Computed values

| compound | space group | case | method | remark | result |
|---|---|---|---|---|---|
| RhPt<sub>3</sub>Nb<sub>4</sub> | Pmmm, no. 47 | - | DFT-r2SCAN | - | N(E) within ~0.2 eV of E<sub>F</sub> 0.612 states/eV per atom |
| TaHfF<sub>6</sub> | Fm-3m, no. 225 | - | DFT (LDA) | doubtful: a missing or small moment may come from starting with too little spin, or none | N(E) within ~0.2 eV of E<sub>F</sub> 1.056 states/eV per atom |
| NiIrFeV | Pmmm, no. 47 | - | optB86b-vdW | doubtful | N(E) within ~0.2 eV of E<sub>F</sub> 0.663 states/eV per atom; ⟨v<sub>F</sub>⟩ 3.144 10⁵ m/s; spin polarization ratio near the Fermi energy -32.26 %; highest spin moment of any atom 1.935 Bohr magnetons |
| In<sub>3</sub>As<sub>2</sub>Sb | P-3m1, no. 164 | under uniaxial strain of -2.4% in the [0001] direction | DFT-r2SCAN | - | N(E) within ~0.2 eV of E<sub>F</sub> 0.446 states/eV per atom; energy difference ΔE with respect to the unstrained lattice 2.953 meV atom⁻¹; tension-positive uniaxial stress -1.371 GPa |
| WNb2S3Se3 | P3m1 | - | r²SCAN+rVV10 | - | N(E) within ~0.2 eV of E<sub>F</sub> 0.534 states/eV per atom |
| ZrYGe | P4/nmm, no. 129 | - | GAM | - | N(E) within ~0.2 eV of E<sub>F</sub> 0.985 states/eV per atom |
| InCu<sub>2</sub>Y<sub>2</sub> | P4/mbm, no. 127 | - | r²SCAN+rVV10 | - | N(E) within ~0.2 eV of E<sub>F</sub> 0.740 states/eV per atom |
| Ga<sub>2</sub>NiFe | P4/mmm, no. 123 | - | DFT (LDA) | - | N(E) within ~0.2 eV of E<sub>F</sub> 0.532 states/eV per atom; ⟨v<sub>F</sub>⟩ 3.331 10⁵ m/s |
| Pd5Cu3 | P4/mmm | - | optB88-vdW | - | N(E) within ~0.2 eV of E<sub>F</sub> 1.153 states/eV per atom |
| Ga<sub>3</sub>Co<sub>4</sub>Cr | P4/mmm, no. 123 | - | DFT-HSE06 | - | N(E) within ~0.2 eV of E<sub>F</sub> 0.383 states/eV per atom; spin polarization ratio near the Fermi energy -44.66 %; highest spin moment of any atom 2.604 Bohr magnetons |
| NiHfSi<sub>3</sub> | Cmmm, no. 65 | - | PBEsol+SOC | - | N(E) within ~0.2 eV of E<sub>F</sub> 0.190 states/eV per atom |
| Ga<sub>5</sub>N<sub>3</sub>PAs | R3m, no. 160 | - | DFT (LDA) | doubtful | N(E) within ~0.2 eV of E<sub>F</sub> 0.049 states/eV per atom |
| AlY<sub>2</sub>BN<sub>4</sub> | P-6m2, no. 187 | at the lattice parameters of In<sub>2</sub>AlBN<sub>4</sub> | DFT (LDA) | - | N(E) within ~0.2 eV of E<sub>F</sub> 0.473 states/eV per atom |
| FeMn | P-3m1, no. 164 | - | DFT-r2SCAN | - | N(E) within ~0.2 eV of E<sub>F</sub> 0.998 states/eV per atom |
| MnTi<sub>4</sub> | I4/m, no. 87 | - | WC | - | N(E) within ~0.2 eV of E<sub>F</sub> 1.223 states/eV per atom |
| Al<sub>2</sub>Cu<sub>3</sub>La | P6/mmm, no. 191 | at the lattice parameters of LaAg<sub>3</sub>Al<sub>2</sub> | DFT-r2SCAN | - | N(E) within ~0.2 eV of E<sub>F</sub> 0.516 states/eV per atom |